Simulation summary

We ran PBEsol on neutral antisite Cu on the Se sublattice in MoCu3Se4 in P-43m (32-atom host supercell, chemical potentials taken from the elemental phases) and found that its ΔEf is 2.87 eV.
We ran HSE06 on the (100) surface of BaRu2O6 in Pbam (6.0 Å film) (remark: doubtful: it includes the strain energy of another functional's geometry) and found that its surface energy σ is 0.62 J m-2.
When a Ti dopant on a Ta site (site 2 of 7) in Ta15Nb in Cmmm (1 in every 45 substituted) is calculated with optB88-vdW (remark: doubtful: it includes the strain energy of another functional's geometry), the ΔE_sub is 0.16 eV.
We ran PBEsol on the (101) surface of Zr2Ge in I4/mcm (6.2 Å film) and found that its surface energy σ is 2.06 J m-2.
We ran r2SCAN+rVV10+SOC on a neutral Hf-site vacancy (next to 2 C and 4 N) in Hf2Nb2CN3 in P4/mmm (periodic cell with 32 atoms) and found that its density of states within about 0.4 eV of the Fermi energy is 0.285 states/eV per atom.
When the (110) surface of CaZn2Al2 in P4/nmm (6.2 Å film) is calculated with r2SCAN, the surface energy σ is 1.11 J m-2.
When Nb2WSi6 in C222 is calculated with PET-OMAD-S (machine-learned potential), the bulk modulus B is 179 GPa.
We ran PBEsol on a neutral Ga-site vacancy (site 1 of 2) in MnGa2S3Te in P1 (periodic cell with 35 atoms) and found that its total spin moment per cell is 24 μ_B and its maximum local spin moment is 4.108 μ_B.
We ran PBEsol on a neutral Ag-site vacancy (site 1 of 3) in Ag3In in C2/m (32-site supercell, μ_In at the In-rich limit) and found that its ΔEf is 0.63 eV.
We ran PBEsol on a neutral Ge-site vacancy (site 1 of 3) in ZrNbNi2Ge4 in P4mm (periodic cell with 32 atoms) and found that its density of states within about 0.4 eV of the Fermi energy is 0.662 states/eV per atom, its total spin moment per cell is 0.000 μ_B and its maximum local spin moment is 0.000 μ_B.
When In3GaAl2N4P2 in C2 is calculated with mBEEF, the density of states within about 0.4 eV of the Fermi energy is 0.062 states/eV per atom.
We ran PBEsol on Ta5WMo6 in Immm and found that its enthalpy of formation is -0.18 eV atom⁻¹.
We ran DD-RSH-CAM on P substituting for O (site 3 of 3) in Ba4AgAuO6 in Cmcm (1 in 12) and found that its calculated energy separation between the highest filled and lowest empty states is 0.000 eV.
When KNaO in Cmmm is calculated with MACE-MPA-0 (machine-learned potential), the formation energy referenced to the P42/mnm phases of K2O and Na2O is 14.57 meV per atom.
When La3Au2Si4 in C2/m is calculated with PET-MAD-S 1.6 (machine-learned potential), the atomic volume is 22.8 A^3/atom.
When Hf2SnS4Se2 in Cm is calculated with WC (remark: doubtful: it includes the strain energy of another functional's geometry), the enthalpy of formation is -1.11 eV atom⁻¹.
We ran r2SCAN on a neutral Al-site vacancy in Ag4Al3 in R3 (periodic cell with 28 atoms) and found that its average outward movement of the atoms coordinating the defect site is -0.029 angstrom and its max. displacement of host atoms is 0.111 angstrom.
We ran r2SCAN+SOC on a neutral Ag-on-Au antisite (10-fold site) in Au7Ag2In2 in C2/m (33-atom cell, from the pure elements) (remark: doubtful: it includes the strain energy of another functional's geometry) and found that its ΔEf is 0.28 eV.
When Zr4Rh3Co in Pm is calculated with PBEsol, the density of states within about 0.4 eV of the Fermi energy is 0.661 states/eV per atom.
We ran HSE06 on the (100) surface of GaB4As5 in Imm2 (5.2 Å film) and found that its calculated energy band gap is 0.33 eV.
When Sr2Ca2S3O in Imm2 is calculated with r2SCAN, the enthalpy of formation is -2.49 eV atom⁻¹.
When an As dopant on a Ge site in Ru4GeSi3 in P4/mmm (1 in every 4 substituted) is calculated with PET-OMAD-S (machine-learned potential), the ΔE_sub is 0.84 eV.
We ran r2SCAN on the (100) surface of Co3Ni in I4/mmm (5.2 Å film) and found that its density of states within about 0.2 eV of the Fermi energy is 0.836 states/eV per atom, its DOS spin polarization near EF is -61.38 % and its maximum local spin moment is 2.096 μ_B.
When the (10-10) surface plane of Cs2BiF6 in P-3m1 (11.2 Å thick) is calculated with HSE06, the calculated energy band gap is 0.00 eV.